Compound; Symmetry; Case; Functional; Calculated Eg^dir [eV]
MgGeO2; P4/nmm, tetragonal; -; GGA-PBE; 0.828
rhombohedral Al4C3; R-3m; -; GW (G0W0@PBEsol); 2.849
spinel Y2CdSe4; -; sheared by +1.5% between the [110] and [001] axes; HSE06@PBE; 1.456
LuLiCs2Cl6; R-3m, rhombohedral; -; HSE06@PBE; 6.809